{"compound": "cubic Al1 Fe1 Hf1 Pt1", "space_group": "F-43m", "system": "In_Al center, 1 in 8", "method": "r2SCAN+rVV10", "substitution energy [eV]": 0.95}
{"compound": "LaNiBi", "space_group": "P63/mmc", "system": "Pb substituting for Bi, 1 in 12", "method": "DFT-PBEsol", "substitution energy [eV]": 0.74}